DFT results

When B2 YRh [Pm-3m] (r2SCAN structure) is calculated with HSE06, the specific Sharvin conductance, (001) plane is 0.481 ×10¹⁵ S/m², the specific Sharvin conductance, (110) plane is 0.510 ×10¹⁵ S/m² and the specific Sharvin conductance, (111) plane is 0.522 ×10¹⁵ S/m².
We ran r2SCAN on KCu₂Se₂ [I4/mmm] (r2SCAN-optimized geometry) and found that its specific Sharvin conductance, (001) plane is 0.128 ×10¹⁵ S/m², its specific Sharvin conductance, (100) plane is 0.377 ×10¹⁵ S/m², its specific Sharvin conductance, (110) plane is 0.377 ×10¹⁵ S/m², its specific Sharvin conductance, (101) plane is 0.367 ×10¹⁵ S/m² and its specific Sharvin conductance, (111) plane is 0.372 ×10¹⁵ S/m².
When VRh₃ [Pm3̄m] is calculated with TASK (remark: not checked against measurements), the specific Sharvin conductance, (001) plane is 0.884 ×10¹⁵ S/m², the specific Sharvin conductance, (110) plane is 0.824 ×10¹⁵ S/m², the specific Sharvin conductance, (111) plane is 0.842 ×10¹⁵ S/m² and the ballistic conductance per area, mean over all planes is 0.849 ×10¹⁵ S/m².
When Hf3Cu4Ge2 [P-62m] (r2SCAN structure) is calculated with LAK, the specific Sharvin conductance, (0001) plane is 0.242 ×10¹⁵ S/m², the specific Sharvin conductance, (101̄0) plane is 0.259 ×10¹⁵ S/m², the specific Sharvin conductance, (112̄0) plane is 0.254 ×10¹⁵ S/m² and the specific Sharvin conductance, (101̄1) plane is 0.270 ×10¹⁵ S/m².
When Y5Al3C4 [P4/mbm] (r2SCAN structure) is calculated with r2SCAN with spin–orbit coupling, the specific Sharvin conductance, (001) plane is 0.275 ×10¹⁵ S/m², the specific Sharvin conductance, (100) plane is 0.190 ×10¹⁵ S/m², the specific Sharvin conductance, (110) plane is 0.201 ×10¹⁵ S/m², the specific Sharvin conductance, (101) plane is 0.271 ×10¹⁵ S/m² and the specific Sharvin conductance, (111) plane is 0.267 ×10¹⁵ S/m².
When LuPd₂Si₂ [I4/mmm] is calculated with r2SCAN with spin–orbit coupling (remark: not checked against measurements), the specific Sharvin conductance, (001) plane is 0.830 ×10¹⁵ S/m², the specific Sharvin conductance, (100) plane is 0.576 ×10¹⁵ S/m², the specific Sharvin conductance, (110) plane is 0.554 ×10¹⁵ S/m², the specific Sharvin conductance, (101) plane is 0.631 ×10¹⁵ S/m², the specific Sharvin conductance, (111) plane is 0.577 ×10¹⁵ S/m² and the ballistic conductance per area, mean over all planes is 0.674 ×10¹⁵ S/m².
We ran r2SCAN with spin–orbit coupling on YNiP [P6₃/mmc] (r2SCAN-optimized geometry) and found that its specific Sharvin conductance, (0001) plane is 0.364 ×10¹⁵ S/m², its specific Sharvin conductance, (101̄0) plane is 0.487 ×10¹⁵ S/m², its specific Sharvin conductance, (112̄0) plane is 0.484 ×10¹⁵ S/m² and its specific Sharvin conductance, (101̄1) plane is 0.483 ×10¹⁵ S/m².
We ran HSE06 on NbNiP [Pnma] (r2SCAN structure, axes b < a < c) and found that its specific Sharvin conductance, (111) plane is 0.162 ×10¹⁵ S/m².
We ran r2SCAN with spin–orbit coupling on L12 MgAg₃ (r2SCAN-optimized geometry) and found that its specific Sharvin conductance, (001) plane is 0.830 ×10¹⁵ S/m², its specific Sharvin conductance, (110) plane is 0.896 ×10¹⁵ S/m² and its specific Sharvin conductance, (111) plane is 0.878 ×10¹⁵ S/m².
We ran PBEsol on YPd₂Ge [Pnma] (structure relaxed with r2SCAN, axes chosen so that a > b > c) and found that its specific Sharvin conductance, (111) plane is 0.229 ×10¹⁵ S/m².
When alpha-ThSi2-type LaSi2 [I41/amd] is calculated with LAK (remark: not checked against measurements), the specific Sharvin conductance, (001) plane is 0.480 ×10¹⁵ S/m², the specific Sharvin conductance, (100) plane is 0.521 ×10¹⁵ S/m², the specific Sharvin conductance, (110) plane is 0.527 ×10¹⁵ S/m², the specific Sharvin conductance, (101) plane is 0.511 ×10¹⁵ S/m², the specific Sharvin conductance, (111) plane is 0.526 ×10¹⁵ S/m² and the ballistic conductance per area, mean over all planes is 0.510 ×10¹⁵ S/m².
When LiNi2Sn [Fm-3m] is calculated with LAK (remark: not checked against measurements; the lattice has imaginary phonons at 295 K in one or more functionals), the specific Sharvin conductance, (001) plane is 0.988 ×10¹⁵ S/m², the specific Sharvin conductance, (110) plane is 1.01 ×10¹⁵ S/m², the specific Sharvin conductance, (111) plane is 1.05 ×10¹⁵ S/m² and the ballistic conductance per area, mean over all planes is 1.02 ×10¹⁵ S/m².
When SrPd₄B [Pnma] (r2SCAN-relaxed structure, b < a < c) is calculated with r2SCAN with spin–orbit coupling, the specific Sharvin conductance, (001) plane is 0.221 ×10¹⁵ S/m², the specific Sharvin conductance, (100) plane is 0.405 ×10¹⁵ S/m², the specific Sharvin conductance, (010) plane is 0.279 ×10¹⁵ S/m², the specific Sharvin conductance, (110) plane is 0.337 ×10¹⁵ S/m², the specific Sharvin conductance, (101) plane is 0.371 ×10¹⁵ S/m² and the specific Sharvin conductance, (011) plane is 0.273 ×10¹⁵ S/m².
We ran LAK on Ca₅Ge₃ [I4/mcm] (r2SCAN-optimized geometry) (remark: the structure isn't fully relaxed; its Fermi surface is small, so slight doping could change this greatly) and found that its specific Sharvin conductance, (001) plane is 0.0412 ×10¹⁵ S/m², its specific Sharvin conductance, (100) plane is 0.0366 ×10¹⁵ S/m², its specific Sharvin conductance, (110) plane is 0.0373 ×10¹⁵ S/m², its specific Sharvin conductance, (101) plane is 0.0380 ×10¹⁵ S/m² and its specific Sharvin conductance, (111) plane is 0.0379 ×10¹⁵ S/m².
We ran r2SCAN on Pt₅TlP [P4/mmm] (r2SCAN-optimized geometry) and found that its specific Sharvin conductance, (001) plane is 0.303 ×10¹⁵ S/m², its specific Sharvin conductance, (100) plane is 0.235 ×10¹⁵ S/m², its specific Sharvin conductance, (110) plane is 0.256 ×10¹⁵ S/m², its specific Sharvin conductance, (101) plane is 0.281 ×10¹⁵ S/m² and its specific Sharvin conductance, (111) plane is 0.279 ×10¹⁵ S/m².
When Mg₂Rh [I4/mmm] is calculated with HSE06 (remark: not checked against measurements), the specific Sharvin conductance, (001) plane is 0.652 ×10¹⁵ S/m², the specific Sharvin conductance, (100) plane is 0.561 ×10¹⁵ S/m², the specific Sharvin conductance, (110) plane is 0.490 ×10¹⁵ S/m², the specific Sharvin conductance, (101) plane is 0.551 ×10¹⁵ S/m², the specific Sharvin conductance, (111) plane is 0.513 ×10¹⁵ S/m² and the ballistic conductance per area, mean over all planes is 0.571 ×10¹⁵ S/m².
When Ni₃In₂S₂ shandite (r2SCAN-optimized geometry) is calculated with r2SCAN, the specific Sharvin conductance, (0001) plane is 0.278 ×10¹⁵ S/m², the specific Sharvin conductance, (101̄0) plane is 0.425 ×10¹⁵ S/m², the specific Sharvin conductance, (112̄0) plane is 0.432 ×10¹⁵ S/m² and the specific Sharvin conductance, (101̄1) plane is 0.419 ×10¹⁵ S/m².
When Ti₃AuH₃ [Pm3̄n] (r2SCAN-optimized geometry) is calculated with PBEsol, the specific Sharvin conductance, (001) plane is 0.493 ×10¹⁵ S/m², the specific Sharvin conductance, (110) plane is 0.488 ×10¹⁵ S/m² and the specific Sharvin conductance, (111) plane is 0.515 ×10¹⁵ S/m².
We ran HSE06 on Mo₂CoB₂ [Immm] (r2SCAN-relaxed structure, a < b < c) and found that its specific Sharvin conductance, (111) plane is 0.731 ×10¹⁵ S/m².
When TiGeSb [P4/nmm] (r2SCAN-optimized geometry) is calculated with PBEsol, the specific Sharvin conductance, (001) plane is 0.253 ×10¹⁵ S/m², the specific Sharvin conductance, (100) plane is 0.561 ×10¹⁵ S/m², the specific Sharvin conductance, (110) plane is 0.482 ×10¹⁵ S/m², the specific Sharvin conductance, (101) plane is 0.517 ×10¹⁵ S/m² and the specific Sharvin conductance, (111) plane is 0.473 ×10¹⁵ S/m².
We ran LAK on Zr₂Ni₂In [P4/mbm] (r2SCAN-optimized geometry) and found that its specific Sharvin conductance, (001) plane is 0.744 ×10¹⁵ S/m², its specific Sharvin conductance, (100) plane is 0.309 ×10¹⁵ S/m², its specific Sharvin conductance, (110) plane is 0.288 ×10¹⁵ S/m², its specific Sharvin conductance, (101) plane is 0.687 ×10¹⁵ S/m² and its specific Sharvin conductance, (111) plane is 0.647 ×10¹⁵ S/m².
We ran r2SCAN on L12 Al₃Lu [Pm3̄m] (remark: not checked against measurements) and found that its specific Sharvin conductance, (001) plane is 0.575 ×10¹⁵ S/m², its specific Sharvin conductance, (110) plane is 0.569 ×10¹⁵ S/m², its specific Sharvin conductance, (111) plane is 0.544 ×10¹⁵ S/m² and its ballistic conductance per area, mean over all planes is 0.566 ×10¹⁵ S/m².
When CuBe₂ [Fd3̄m] is calculated with HSE06 (remark: not checked against measurements), the specific Sharvin conductance, (001) plane is 0.582 ×10¹⁵ S/m², the specific Sharvin conductance, (110) plane is 0.570 ×10¹⁵ S/m², the specific Sharvin conductance, (111) plane is 0.561 ×10¹⁵ S/m² and the ballistic conductance per area, mean over all planes is 0.573 ×10¹⁵ S/m².
We ran PBEsol on Hf₂Ni₃Si₄ [Cmce] (structure optimized with r2SCAN, axes chosen so that b > c > a) and found that its specific Sharvin conductance, (001) plane is 0.380 ×10¹⁵ S/m², its specific Sharvin conductance, (100) plane is 0.449 ×10¹⁵ S/m², its specific Sharvin conductance, (010) plane is 0.248 ×10¹⁵ S/m², its specific Sharvin conductance, (110) plane is 0.437 ×10¹⁵ S/m², its specific Sharvin conductance, (101) plane is 0.425 ×10¹⁵ S/m² and its specific Sharvin conductance, (011) plane is 0.364 ×10¹⁵ S/m².
When Chevrel LiMo₆Se₈ (r2SCAN-optimized geometry) is calculated with LAK, the specific Sharvin conductance, (0001) plane is 0.172 ×10¹⁵ S/m², the specific Sharvin conductance, (101̄0) plane is 0.170 ×10¹⁵ S/m², the specific Sharvin conductance, (112̄0) plane is 0.165 ×10¹⁵ S/m² and the specific Sharvin conductance, (101̄1) plane is 0.162 ×10¹⁵ S/m².
When Cu₄Al [P2₁3] (r2SCAN-optimized geometry) is calculated with PBEsol, the specific Sharvin conductance, (001) plane is 0.434 ×10¹⁵ S/m², the specific Sharvin conductance, (110) plane is 0.433 ×10¹⁵ S/m² and the specific Sharvin conductance, (111) plane is 0.444 ×10¹⁵ S/m².
We ran LAK on NiPdP [P6̄2m] (r2SCAN-optimized geometry) and found that its specific Sharvin conductance, (0001) plane is 0.604 ×10¹⁵ S/m², its specific Sharvin conductance, (101̄0) plane is 0.560 ×10¹⁵ S/m², its specific Sharvin conductance, (112̄0) plane is 0.578 ×10¹⁵ S/m² and its specific Sharvin conductance, (101̄1) plane is 0.584 ×10¹⁵ S/m².
When CsCl-type rhodium aluminide (r2SCAN-optimized geometry) is calculated with r2SCAN with spin–orbit coupling, the specific Sharvin conductance, (001) plane is 0.465 ×10¹⁵ S/m², the specific Sharvin conductance, (110) plane is 0.411 ×10¹⁵ S/m² and the specific Sharvin conductance, (111) plane is 0.418 ×10¹⁵ S/m².
We ran PBEsol on Ag [Fm-3m] (r2SCAN structure) and found that its specific Sharvin conductance, (001) plane is 0.851 ×10¹⁵ S/m², its specific Sharvin conductance, (110) plane is 0.904 ×10¹⁵ S/m² and its specific Sharvin conductance, (111) plane is 0.861 ×10¹⁵ S/m².
We ran LAK on ScAgGe [P-62m] (r2SCAN structure) and found that its specific Sharvin conductance, (0001) plane is 0.121 ×10¹⁵ S/m², its specific Sharvin conductance, (101̄0) plane is 0.0592 ×10¹⁵ S/m², its specific Sharvin conductance, (112̄0) plane is 0.0582 ×10¹⁵ S/m² and its specific Sharvin conductance, (101̄1) plane is 0.108 ×10¹⁵ S/m².
We ran r2SCAN on BaIr2In9 [P6/mmm] (r2SCAN structure) and found that its specific Sharvin conductance, (0001) plane is 0.204 ×10¹⁵ S/m², its specific Sharvin conductance, (101̄0) plane is 0.155 ×10¹⁵ S/m², its specific Sharvin conductance, (112̄0) plane is 0.156 ×10¹⁵ S/m² and its specific Sharvin conductance, (101̄1) plane is 0.194 ×10¹⁵ S/m².
We ran LAK on D022 NbGa₃ (r2SCAN-optimized geometry) and found that its specific Sharvin conductance, (001) plane is 0.141 ×10¹⁵ S/m², its specific Sharvin conductance, (100) plane is 0.120 ×10¹⁵ S/m², its specific Sharvin conductance, (110) plane is 0.119 ×10¹⁵ S/m², its specific Sharvin conductance, (101) plane is 0.128 ×10¹⁵ S/m² and its specific Sharvin conductance, (111) plane is 0.124 ×10¹⁵ S/m².